Calculated properties

tetragonal La3Ta2N6 (I4/mmm), (101) slab, 11.9 Å film by HSE06 hybrid DFT => density of states N(E) averaged over approximately EF ± 0.2 eV 0.116 states/eV per atom
tetragonal Cu6MnWSe8 (P-4m2), P substituting for Se (next to 3 Cu and 1 Mn), 1 in 16 by DFT (PBEsol) => total magnetization of the cell 5 μB, largest on-site spin moment 2.917 μB
cubic TaCoSi (F-43m), Nb substituting for Ta, 1 in 8 by DD-r²SCANH => theoretical widest DOS gap near the Fermi level EF 1.714 eV, theoretical gap between the highest occupied and lowest unoccupied levels 1.714 eV
monoclinic Ga6NAs4Sb (Cm), neutral Ga self-interstitial, 36-atom cell, from the pure elements by DFT-LDA (remark: doubtful: it includes the strain energy of another functional's geometry) => formation enthalpy 0.39 eV